{"compound": "4H-silicon carbide", "space_group": "P63mc", "system": "O interstitial defect (O_i), 4H polytype, charge -2, no free-carrier scattering, 1e20 defects/cm³, averaged over directions", "method": "r²SCAN + T-matrix and Boltzmann transport", "remark": "this method missed its lab check on dopants that give free carriers; the defect's scattering is probably a little low", "lattice thermal conductivity at 200 K [W/(m K)]": 476, "lattice thermal conductivity at 400 K [W/(m K)]": 186, "lattice thermal conductivity at 600 K [W/(m K)]": 120}
{"compound": "ZnInGaO4 (indium gallium zinc oxide)", "space_group": "R3m", "system": "Ge substitutional on Ga (GeGa), ordered model, charge +1, no free-carrier scattering, 1e20 defects/cm³, averaged over directions", "method": "HSE06 (partly with r²SCAN force constants) + T-matrix and Boltzmann transport", "remark": "the same calculation in r2SCAN missed its lab check on dopants that give free carriers; the defect's scattering is probably a little low; the real, disordered material conducts heat much less well", "lattice thermal conductivity at 200 K [W/(m K)]": 43.4, "lattice thermal conductivity at 400 K [W/(m K)]": 17.5, "lattice thermal conductivity at 600 K [W/(m K)]": 10.9}
{"compound": "beta-Si3N4", "space_group": "P63/m", "system": "As on N's site, 6h N site, charge +2, As relaxed off the site, like an interstitial beside a vacancy, no free-carrier scattering, 1e20 defects/cm³, averaged over directions", "method": "PBEsol (partly with r²SCAN force constants) + T-matrix and Boltzmann transport", "remark": "the same calculation in r2SCAN missed its lab check on dopants that give free carriers; the defect's scattering is probably a little low; this method makes the pure crystal's conductivity far too high", "lattice thermal conductivity at 200 K [W/(m K)]": 61.6, "lattice thermal conductivity at 400 K [W/(m K)]": 39.9, "lattice thermal conductivity at 600 K [W/(m K)]": 30.6}
{"compound": "GaAs (gallium arsenide)", "system": "Cl substitutional on As (ClAs), neutral, Cl relaxed off the site, 1e20 defects/cm³", "method": "PBEsol (partly with r²SCAN force constants) + T-matrix and Boltzmann transport", "remark": "the same calculation in r2SCAN missed its lab check; rough, as an atom is too loosely held to be harmonic", "lattice thermal conductivity at 200 K [W/(m K)]": 15.4, "lattice thermal conductivity at 400 K [W/(m K)]": 9.96, "lattice thermal conductivity at 600 K [W/(m K)]": 7.51}
{"compound": "ZnO (zinc oxide)", "system": "Ga substitutional on Zn (GaZn), charge +1, no free-carrier scattering, 1e20 defects/cm³, averaged over directions", "method": "HSE06 (partly with r²SCAN force constants) + T-matrix and Boltzmann transport", "remark": "the same calculation in r2SCAN missed its lab check on dopants that give free carriers; the defect's scattering is probably a little low", "lattice thermal conductivity at 200 K [W/(m K)]": 83.3, "lattice thermal conductivity at 400 K [W/(m K)]": 34.9, "lattice thermal conductivity at 600 K [W/(m K)]": 21.1}
{"compound": "wurtzite GaN", "space_group": "P63mc", "system": "Sr on Ga's site, charge -1, no free-carrier scattering, 1e20 defects/cm³, averaged over directions", "method": "r²SCAN + T-matrix and Boltzmann transport", "remark": "this method missed its lab check on dopants that give free carriers; the defect's scattering is probably a little low", "lattice thermal conductivity at 200 K [W/(m K)]": 134, "lattice thermal conductivity at 400 K [W/(m K)]": 80.7, "lattice thermal conductivity at 600 K [W/(m K)]": 60.1}
{"compound": "α-alumina", "system": "Y substitutional on Al (YAl), neutral, 1e20 defects/cm³, averaged over directions", "method": "r²SCAN + T-matrix and Boltzmann transport", "remark": "this method missed its lab check", "lattice thermal conductivity at 200 K [W/(m K)]": 45.2, "lattice thermal conductivity at 400 K [W/(m K)]": 21.1, "lattice thermal conductivity at 600 K [W/(m K)]": 14.5}
{"compound": "MgO (magnesium oxide)", "system": "C substitutional on Mg (CMg), charge +2, C relaxed off the site, no free-carrier scattering, 1e20 defects/cm³", "method": "HSE06 (partly with r²SCAN force constants) + T-matrix and Boltzmann transport", "remark": "the same calculation in r2SCAN missed its lab check on dopants that give free carriers; the defect's scattering is probably a little low", "lattice thermal conductivity at 200 K [W/(m K)]": 52.2, "lattice thermal conductivity at 400 K [W/(m K)]": 28.5, "lattice thermal conductivity at 600 K [W/(m K)]": 19.6}
{"compound": "Ge (germanium)", "system": "Se substitutional (SeGe), neutral, 1e20 defects/cm³", "method": "PBEsol (partly with r²SCAN force constants) + T-matrix and Boltzmann transport", "remark": "the same calculation in r2SCAN missed its lab check; rough, as its electronic state depends on the k-points; the host's gap nearly or wholly closes in this functional; the force constants are rough", "lattice thermal conductivity at 200 K [W/(m K)]": 45.6, "lattice thermal conductivity at 400 K [W/(m K)]": 25.3, "lattice thermal conductivity at 600 K [W/(m K)]": 17.3}
{"compound": "zinc-blende InP", "space_group": "F-43m", "system": "C on P's site, charge -1, no free-carrier scattering, 1e20 defects/cm³", "method": "PBEsol (partly with r²SCAN force constants) + T-matrix and Boltzmann transport", "remark": "the same calculation in r2SCAN missed its lab check on dopants that give free carriers; the defect's scattering is probably a little low", "lattice thermal conductivity at 200 K [W/(m K)]": 50.5, "lattice thermal conductivity at 400 K [W/(m K)]": 24.5, "lattice thermal conductivity at 600 K [W/(m K)]": 15.1}
{"compound": "AlAs (aluminum arsenide)", "system": "vanadium substitutional on Al, neutral, 2 unpaired electrons, 1e20 defects/cm³", "method": "HSE06 (partly with r²SCAN force constants) + T-matrix and Boltzmann transport", "remark": "the same calculation in r2SCAN missed its lab check; leaves out scattering by the defect's spin or reorientation", "lattice thermal conductivity at 200 K [W/(m K)]": 80.3, "lattice thermal conductivity at 400 K [W/(m K)]": 43.6, "lattice thermal conductivity at 600 K [W/(m K)]": 29.8}
{"compound": "C (carbon)", "space_group": "Fd-3m", "system": "Pt substitutional (PtC), charge +2, no free-carrier scattering, 1e20 defects/cm³", "method": "HSE06 (partly with r²SCAN force constants) + T-matrix and Boltzmann transport", "remark": "the same calculation in r2SCAN missed its lab check on dopants that give free carriers; from a small supercell, whose images affect the defect strongly", "lattice thermal conductivity at 200 K [W/(m K)]": 548, "lattice thermal conductivity at 400 K [W/(m K)]": 505, "lattice thermal conductivity at 600 K [W/(m K)]": 458}
{"compound": "m-zirconia", "system": "vacancy on O's site, fourfold O site, charge +2, no free-carrier scattering, 1e20 defects/cm³, averaged over directions", "method": "HSE06 (partly with r²SCAN force constants) + T-matrix and Boltzmann transport", "remark": "the same calculation in r2SCAN missed its lab check on dopants that give free carriers; the defect's scattering is probably a little low; the host's anharmonic force constants fit less well than usual; a lower structure may have been missed; this charge state may not be the stable one", "lattice thermal conductivity at 200 K [W/(m K)]": 14.0, "lattice thermal conductivity at 400 K [W/(m K)]": 7.28, "lattice thermal conductivity at 600 K [W/(m K)]": 5.21}
{"compound": "zinc-blende GeSi", "system": "Nb substitutional on Ge (NbGe), ordered model, charge +1, Nb relaxed off the site, no free-carrier scattering, 1e20 defects/cm³", "method": "PBEsol (partly with r²SCAN force constants) + T-matrix and Boltzmann transport", "remark": "the same calculation in r2SCAN missed its lab check on dopants that give free carriers; from a small supercell, whose images affect the defect strongly; the real, disordered material conducts heat much less well", "lattice thermal conductivity at 200 K [W/(m K)]": 58.4, "lattice thermal conductivity at 400 K [W/(m K)]": 33.8, "lattice thermal conductivity at 600 K [W/(m K)]": 25.0}
{"compound": "AlSb (aluminum antimonide)", "system": "H interstitial defect (H_i), charge -1, no free-carrier scattering, 1e20 defects/cm³", "method": "HSE06 (partly with r²SCAN force constants) + T-matrix and Boltzmann transport", "remark": "the same calculation in r2SCAN missed its lab check on dopants that give free carriers; the defect's scattering is probably a little low; rough, as an atom is too loosely held to be harmonic", "lattice thermal conductivity at 200 K [W/(m K)]": 37.9, "lattice thermal conductivity at 400 K [W/(m K)]": 22.3, "lattice thermal conductivity at 600 K [W/(m K)]": 16.2}
{"compound": "zinc-blende boron phosphide", "space_group": "F-43m", "system": "O substitutional on P (OP), charge -1, O relaxed off the site, no free-carrier scattering, 1e20 defects/cm³", "method": "PBEsol (partly with r²SCAN force constants) + T-matrix and Boltzmann transport", "remark": "the same calculation in r2SCAN missed its lab check on dopants that give free carriers; from a small supercell, whose images affect the defect strongly", "lattice thermal conductivity at 200 K [W/(m K)]": 231, "lattice thermal conductivity at 400 K [W/(m K)]": 112, "lattice thermal conductivity at 600 K [W/(m K)]": 81.3}
{"compound": "AlN (aluminum nitride)", "system": "P substitutional on Al (PAl), charge -2, P relaxed off the site, no free-carrier scattering, 1e20 defects/cm³, averaged over directions", "method": "PBEsol (partly with r²SCAN force constants) + T-matrix and Boltzmann transport", "remark": "the same calculation in r2SCAN missed its lab check on dopants that give free carriers; the defect's scattering is probably a little low", "lattice thermal conductivity at 200 K [W/(m K)]": 106, "lattice thermal conductivity at 400 K [W/(m K)]": 71.3, "lattice thermal conductivity at 600 K [W/(m K)]": 55.5}
{"compound": "diamond cubic Si", "space_group": "Fd-3m", "system": "Sb on Si's site, charge +1, no free-carrier scattering, 1e20 defects/cm³", "method": "PBEsol (partly with r²SCAN force constants) + T-matrix and Boltzmann transport", "remark": "the same calculation in r2SCAN missed its lab check on dopants that give free carriers", "lattice thermal conductivity at 200 K [W/(m K)]": 90.5, "lattice thermal conductivity at 400 K [W/(m K)]": 49.9, "lattice thermal conductivity at 600 K [W/(m K)]": 34.9}
{"compound": "monoclinic gallium oxide", "system": "B substitutional on Ga (BGa), tetrahedral Ga site, neutral, B relaxed off the site, 1e20 defects/cm³, averaged over directions", "method": "HSE06 (partly with r²SCAN force constants) + T-matrix and Boltzmann transport", "remark": "the same calculation in r2SCAN missed its lab check", "lattice thermal conductivity at 200 K [W/(m K)]": 21.9, "lattice thermal conductivity at 400 K [W/(m K)]": 10.5, "lattice thermal conductivity at 600 K [W/(m K)]": 7.07}
{"compound": "rutile tin dioxide", "system": "P substitutional on Sn (PSn), charge +1, no free-carrier scattering, 1e20 defects/cm³, averaged over directions", "method": "PBEsol (partly with r²SCAN force constants) + T-matrix and Boltzmann transport", "remark": "the same calculation in r2SCAN missed its lab check on dopants that give free carriers; the defect's scattering is probably a little low", "lattice thermal conductivity at 200 K [W/(m K)]": 44.2, "lattice thermal conductivity at 400 K [W/(m K)]": 22.2, "lattice thermal conductivity at 600 K [W/(m K)]": 14.9}
{"compound": "GaP (gallium phosphide)", "system": "vanadium substitutional on Ga, neutral, 2 unpaired electrons, 1e20 defects/cm³", "method": "r²SCAN + T-matrix and Boltzmann transport", "remark": "this method missed its lab check; leaves out scattering by the defect's spin or reorientation", "lattice thermal conductivity at 200 K [W/(m K)]": 96.9, "lattice thermal conductivity at 400 K [W/(m K)]": 50.9, "lattice thermal conductivity at 600 K [W/(m K)]": 34.0}
{"compound": "cubic boron arsenide", "space_group": "F-43m", "method": "HSE06 (partly with r²SCAN force constants) + Boltzmann transport (3- and 4-phonon and isotope scattering)", "remark": "only informally compared with measurements", "lattice thermal conductivity at 200 K [W/(m K)]": 2820, "lattice thermal conductivity at 300 K [W/(m K)]": 1630, "lattice thermal conductivity at 400 K [W/(m K)]": 1020, "lattice thermal conductivity at 600 K [W/(m K)]": 510, "experimental value": "thermal conductivity = 1300 W/(m K) (zincblende, single crystal, 298 K, nearly defect-free)"}
{"compound": "tetragonal germanium dioxide", "system": "P substitutional on Ge (PGe), charge +1, no free-carrier scattering, 1e20 defects/cm³, averaged over directions", "method": "PBEsol (partly with r²SCAN force constants) + T-matrix and Boltzmann transport", "remark": "the same calculation in r2SCAN missed its lab check on dopants that give free carriers; the defect's scattering is probably a little low", "lattice thermal conductivity at 200 K [W/(m K)]": 65.1, "lattice thermal conductivity at 400 K [W/(m K)]": 28.7, "lattice thermal conductivity at 600 K [W/(m K)]": 18.5}